Simulation summary

With derived from Berry phases for the Born charges (r2SCAN+U), we obtain for In₂V₂O₇ (space group C2/m) a max. principal BEC of V of 5.32 e.
Calculations on V3O5 (space group P2/c) with derived from Berry phases for the Born charges (r2SCAN+U) yield a max. principal BEC of V of 6.52 e.